Mo2CoB2 (Immm) by PET-OMat-S (machine-learned potential) => average volume per atom 10 Å³/atom
germanium carbide (P63/mmc), under uniaxial strain of -3.6% in the [0001] direction by GFN1-xTB (tight binding) (remark: doubtful: it relaxed to a cell whose proportions differ from the given one's by over 8%) => energy relative to the unstrained structure 0.907 meV atom⁻¹, σ (uniaxial, tension positive) -0.450 GPa
Y5Rh2O12 (C2/m), at 16 GPa by HSE06 => maximum local spin moment 0.809 Bohr magnetons
FePt3Zn2 (P4/mmm) by PBEsol+DMFT => largest local d moment surviving at long times in the paramagnet 2.850 Bohr magnetons, maximum instantaneous local moment of a d shell 2.975 Bohr magnetons
Zr6CrSb2 (P-62m) by PET-OMat-S (machine-learned potential) (remark: without LO-TO splitting) => highest optical phonon frequency at Γ 221 1/cm
IrSeBr (Pmmn), under 3 GPa by LDA => average volume per atom 21 Å³/atom
C6H18Cl4P2Si (P21/c), at 0.5 GPa by r2SCAN+rVV10 (remark: doubtful) => reciprocal of the direction-averaged inverse hole effective mass 3.681 m₀
LaYSbBi (R3m) by PBEsol => mean density of states in a window of roughly ±0.2 eV centred on EF 0.164 states/eV per atom, average electron speed at the Fermi level 6.056 10⁵ m/s